{"compound": "α-cristobalite SiO2(101) with 4.9 single silanols per nm²", "system": "etch step (*O)2SiF2 + HCl(g) → (*O)SiClF2 + *OH (HCl breaking the Si-O back bond; once the site has reacted with 1 HF), 1.63 nm² cell", "method": "transition-state theory on ωB97M-V//r2SCAN+rVV10", "remark": "r2SCAN+rVV10 missed its lab check on barriers", "log10 of the rate of passing over the activation barrier in s⁻¹ per available site, gas reactant at 1 Torr, 25 °C": -19.3, "log10 of the rate of passing over the activation barrier in s⁻¹ per available site, gas reactant at 1 Torr, 250 °C": -10.1, "log10 of the rate of passing over the activation barrier in s⁻¹ per available site, gas reactant at 1 Torr, 600 °C": -5.1, "base-10 logarithm of the forward rate constant in s⁻¹ at 25 °C, with the adsorbed state as the initial state": -16.3, "base-10 logarithm of the forward rate constant in s⁻¹ at 250 °C, with the adsorbed state as the initial state": -4.2, "base-10 logarithm of the forward rate constant in s⁻¹ at 600 °C, with the adsorbed state as the initial state": 2.2}
{"compound": "Si0.5Ge0.5(100)-(2×1), with one F on each dimer atom", "system": "etch step F2(g) → F (on a further Si) + F (on its neighbour Ge and a further Si), with the surface's Ge-Si parted (the first reaction of F2 near the Ge-Ge back bond of (*Ge)2GeF2; once the site has reacted with 1 F2), 1.22 nm² cell", "method": "transition-state theory on rev-vdW-DF2//r2SCAN+rVV10", "remark": "r2SCAN+rVV10 missed its lab check on barriers; another bond may react more easily; one random arrangement of the alloy; the saddle may be that of another motion", "log10 of the rate of passing over the activation barrier in s⁻¹ per available site, gas reactant at 1 Torr, 25 °C": 4.2, "log10 of the rate of passing over the activation barrier in s⁻¹ per available site, gas reactant at 1 Torr, 250 °C": 3.9, "log10 of the rate of passing over the activation barrier in s⁻¹ per available site, gas reactant at 1 Torr, 600 °C": 3.9}
{"compound": "clean germanium (001) 2×1 surface under an equibiaxial in-plane strain of −1.5%", "system": "reaction AsH3(g) → AsH2* + H* (dissociative adsorption) at the two atoms of one dimer (bare Ge and bare Ge), 2.48 nm² cell", "method": "transition-state theory on r2SCAN+rVV10", "remark": "this method missed its lab check on barriers", "log10 of the gas-surface reaction rate in s⁻¹ per free site at a reactant gas pressure of 1 Torr and 300 °C": 2.9, "log10 of the gas-surface reaction rate in s⁻¹ per free site at a reactant gas pressure of 1 Torr and 400 °C": 2.8, "log10 of the gas-surface reaction rate in s⁻¹ per free site at a reactant gas pressure of 1 Torr and 500 °C": 2.8, "base-10 logarithm of the rate constant (s⁻¹) at 300 °C, with the adsorbed state as the initial state": 6.6, "base-10 logarithm of the rate constant (s⁻¹) at 400 °C, with the adsorbed state as the initial state": 7.5, "base-10 logarithm of the rate constant (s⁻¹) at 500 °C, with the adsorbed state as the initial state": 8.1}
{"compound": "TiN(111), with a full layer of O in the places of the next N, and H on one O in three", "system": "reaction O-H* + MoO2Cl2 → O-MoO2Cl* + HCl (first ligand exchange), 0.93 nm² cell", "method": "transition-state theory on RPBE//r2SCAN+rVV10", "remark": "r2SCAN+rVV10 missed its lab check on barriers; the path was followed in a higher electronic state", "log10 of the gas-surface reaction rate in s⁻¹ per free site at a reactant gas pressure of 1 Torr and 200 °C": -8.7, "log10 of the gas-surface reaction rate in s⁻¹ per free site at a reactant gas pressure of 1 Torr and 300 °C": -7.0, "log10 of the gas-surface reaction rate in s⁻¹ per free site at a reactant gas pressure of 1 Torr and 400 °C": -5.9}
{"compound": "Cl-covered Si(110)", "system": "reaction SiH4(g) + Cl* → SiH3* + HCl(g) (exchange with a surface group; the two bonds swap partners) at a surface Si atom, 1.25 nm² cell", "method": "transition-state theory on RPBE//r2SCAN+rVV10", "remark": "not checked against measurements; includes the strain of a crowded layer", "log10 of the gas-surface reaction rate in s⁻¹ per free site at a reactant gas pressure of 1 Torr and 400 °C": -30.1, "log10 of the gas-surface reaction rate in s⁻¹ per free site at a reactant gas pressure of 1 Torr and 600 °C": -22.6, "log10 of the gas-surface reaction rate in s⁻¹ per free site at a reactant gas pressure of 1 Torr and 800 °C": -17.8, "log10 of the gas-surface reaction rate in s⁻¹ per free site at a reactant gas pressure of 1 Torr and 1000 °C": -14.5}
{"compound": "(10-10) surface of AlN with one NH2 group on each outermost aluminum atom and one hydrogen atom on each outermost nitrogen atom", "system": "reaction NH2* + H2S → SH* + NH3 (surface group's replacement), 0.93 nm² cell", "method": "transition-state theory on rev-vdW-DF2//r2SCAN+rVV10", "remark": "not checked against measurements", "log10 of the pseudo-first-order rate constant (s⁻¹) for reaction of a free site with the gas at 1 Torr and 100 °C": -9.2, "log10 of the pseudo-first-order rate constant (s⁻¹) for reaction of a free site with the gas at 1 Torr and 200 °C": -7.0, "log10 of the pseudo-first-order rate constant (s⁻¹) for reaction of a free site with the gas at 1 Torr and 300 °C": -5.5, "log10 of the pseudo-first-order rate constant (s⁻¹) for reaction of a free site with the gas at 1 Torr and 400 °C": -4.4, "log10 of the rate constant of crossing the barrier in s⁻¹ (from an intermediate, 100 °C)": -2.9, "log10 of the rate constant of crossing the barrier in s⁻¹ (from an intermediate, 200 °C)": 0.3}
{"compound": "(10-10) surface of β-Si3N4 covered by 4.5 NH2 and 4.5 NH per nm²", "system": "reaction NH2* + HCOOH → O2CH* + NH3 (surface group's replacement), 1.32 nm² cell", "method": "transition-state theory on r2SCAN+rVV10", "remark": "not checked against measurements; a barrierless path may exist", "log10 of the gas-surface reaction rate in s⁻¹ per free site at a reactant gas pressure of 1 Torr and 200 °C": -1.0, "log10 of the gas-surface reaction rate in s⁻¹ per free site at a reactant gas pressure of 1 Torr and 300 °C": -0.7, "log10 of the gas-surface reaction rate in s⁻¹ per free site at a reactant gas pressure of 1 Torr and 400 °C": -0.5, "base-10 logarithm of the rate constant (s⁻¹) at 100 °C, with the adsorbed state as the initial state": -2.4, "base-10 logarithm of the rate constant (s⁻¹) at 200 °C, with the adsorbed state as the initial state": 0.7, "base-10 logarithm of the rate constant (s⁻¹) at 300 °C, with the adsorbed state as the initial state": 2.7}
{"compound": "hydroxylated m-HfO2(-111) with 2.3 terminal and 2.3 bridging OH groups per nm²", "system": "reaction O-HfI3* + H2O → O-HfI2(OH)* + HI (co-reactant's ligand exchange; following O-H* + HfI4 → O-HfI3* + HI; the grafted Hf is bonded to two O and one OH of the surface), 1.31 nm² cell", "method": "transition-state theory on rev-vdW-DF2//r2SCAN+rVV10", "remark": "r2SCAN+rVV10 missed its lab check on barriers; the barrier may be largely the molecule's release from another site; the products lie above the transition state", "log10 of the gas-surface reaction rate in s⁻¹ per free site at a reactant gas pressure of 1 Torr and 400 °C": 4.9, "base-10 logarithm of the rate constant (s⁻¹) at 100 °C, with the adsorbed state as the initial state": -2.1, "base-10 logarithm of the rate constant (s⁻¹) at 200 °C, with the adsorbed state as the initial state": 1.2, "base-10 logarithm of the rate constant (s⁻¹) at 300 °C, with the adsorbed state as the initial state": 3.4, "base-10 logarithm of the rate constant (s⁻¹) at 400 °C, with the adsorbed state as the initial state": 5.0}
{"compound": "H-covered 4H-SiC(0001) surface with steps one bilayer high", "system": "reaction SiH2Cl2(g) + H* → SiH2Cl* + HCl(g) (exchange with a surface group; the two bonds swap partners) at a surface C atom at a step's edge, 2.62 nm² cell", "method": "transition-state theory on HSE06-D3(BJ)//r2SCAN+rVV10", "remark": "not checked against measurements", "log10 of the gas-surface reaction rate in s⁻¹ per free site at a reactant gas pressure of 1 Torr and 1100 °C": -7.1, "log10 of the gas-surface reaction rate in s⁻¹ per free site at a reactant gas pressure of 1 Torr and 1350 °C": -5.3, "log10 of the gas-surface reaction rate in s⁻¹ per free site at a reactant gas pressure of 1 Torr and 1600 °C": -4.0, "base-10 logarithm of the rate constant (s⁻¹) at 1100 °C, with the adsorbed state as the initial state": 1.5, "base-10 logarithm of the rate constant (s⁻¹) at 1350 °C, with the adsorbed state as the initial state": 3.3}
{"compound": "Si2N2O (amorphous, surface groups per nm²: 1.7 NH2, 3.4 OH, 3.4 NH)", "system": "etch step (*NH)2(*O)SiF + HF(g) → (*NH)(*O)SiF2 + *NH2 (HF breaking the Si-N back bond), at the Si that starts bonded to F at 1.59, O at 1.64, N at 1.69 and N at 1.71 Å, whose 1.71 Å bond breaks, 1.18 nm² cell", "method": "transition-state theory on RPBE//r2SCAN+rVV10", "remark": "r2SCAN+rVV10 missed its lab check on barriers; its edge-sharing tetrahedra may be unusually reactive; one patch of a glass that a learned potential made; one site of one small amorphous model; the surface is metastable, as it has a lower form", "log₁₀[r(1 Torr, 25 °C)/s⁻¹] for reaction from the gas phase (r per free site)": -9.6, "log₁₀[r(1 Torr, 250 °C)/s⁻¹] for reaction from the gas phase (r per free site)": -4.5, "log₁₀[r(1 Torr, 600 °C)/s⁻¹] for reaction from the gas phase (r per free site)": -1.8, "log10 of the forward rate constant (s⁻¹) at 25 °C, starting from the adsorbed reactant": -5.1, "log10 of the forward rate constant (s⁻¹) at 250 °C, starting from the adsorbed reactant": 2.3, "log10 of the forward rate constant (s⁻¹) at 600 °C, starting from the adsorbed reactant": 6.2}
{"compound": "pristine tetragonal SrTiO3(001) with TiO2 termination", "system": "etch step *Ti + *OH + HCl(g) → *Ti-Cl + H2O(g) (HCl turning OH into H2O, with its Cl going to Ti; once the site has reacted with 1 HCl), 1.21 nm² cell", "method": "transition-state theory on RPBE//r2SCAN+rVV10", "remark": "not checked against measurements; a barrierless path may exist; the barrier may be largely the molecule's release from another site; the products lie above the transition state", "log10 of the rate of passing over the activation barrier in s⁻¹ per available site, gas reactant at 1 Torr, 600 °C": 2.3, "base-10 logarithm of the forward rate constant in s⁻¹ at 25 °C, with the adsorbed state as the initial state": 6.8, "base-10 logarithm of the forward rate constant in s⁻¹ at 250 °C, with the adsorbed state as the initial state": 9.5, "base-10 logarithm of the forward rate constant in s⁻¹ at 600 °C, with the adsorbed state as the initial state": 10.9}
{"compound": "adsorbate-free Rh(111)", "system": "etch step NF3(g) → 2 F (each on 2 Rh) + F (on 3 Rh) + N (on 3 Rh) (NF3 breaking its N-F bond), 0.99 nm² cell", "method": "transition-state theory on RPBE//r2SCAN+rVV10", "remark": "not checked against measurements; its electronic state is in doubt; r2SCAN+rVV10's magnetism here may be an artefact", "log10 of the rate of passing over the activation barrier in s⁻¹ per available site, gas reactant at 1 Torr, 600 °C": -0.1}
{"compound": "clean Si0.25Ge0.75(001)-2×1", "system": "reaction SiH3CH3(g) → SiH2CH3* + H* (dissociative adsorption) at the two atoms of one dimer (bare Si and bare Si), 2.51 nm² cell", "method": "transition-state theory on rev-vdW-DF2//r2SCAN+rVV10", "remark": "r2SCAN+rVV10 missed its lab check on barriers; one random arrangement of the alloy", "log10 of the gas-surface reaction rate in s⁻¹ per free site at a reactant gas pressure of 1 Torr and 300 °C": 2.1, "log10 of the gas-surface reaction rate in s⁻¹ per free site at a reactant gas pressure of 1 Torr and 400 °C": 2.0, "log10 of the gas-surface reaction rate in s⁻¹ per free site at a reactant gas pressure of 1 Torr and 500 °C": 2.0, "base-10 logarithm of the rate constant (s⁻¹) at 300 °C, with the adsorbed state as the initial state": 9.2, "base-10 logarithm of the rate constant (s⁻¹) at 400 °C, with the adsorbed state as the initial state": 9.7, "base-10 logarithm of the rate constant (s⁻¹) at 500 °C, with the adsorbed state as the initial state": 10.0}